Simulation summary

mTASK predicts that tetragonal Al2GaP2Sb (space group I-4m2, No. 119) has a calculated VBM–CBM gap of 1.93 eV.
HSE06 predicts that triclinic intermetallic Ti4Ta4CrMo (space group P-1, No. 2) (ε_biax = -2.4% in the (001) plane) has a calculated VBM–CBM gap of 0.00 eV.
HSE06 predicts that orthorhombic indium gallium aluminum arsenide InGa2Al2As5 (space group Imm2, No. 44) has a calculated VBM–CBM gap of 1.53 eV.
LDA (VWN) predicts that rhombohedral AsCaClMg (space group R-3m, No. 166) (at 6 GPa) has a calculated VBM–CBM gap of 1.77 eV.
HSE06@PBE predicts that cadmoselite (cadmium selenide) has a calculated VBM–CBM gap of 1.39 eV. In the lab, it shows a band gap of 1.7 eV (bulk).
HSE06 gives Be2Al2Si2P5N (space group P1) (-1.2% uniaxial strain along [100]) a calculated VBM–CBM gap of 1.60 eV.
HSE06 predicts that monoclinic intermetallic AgCuSn (space group Cc, No. 9) (using the AgCuAl cell parameters) has a calculated VBM–CBM gap of 0.00 eV.
HSE06 gives rhombohedral hafnium oxide Hf3O (space group R-3c, No. 167) a calculated VBM–CBM gap of 0.00 eV.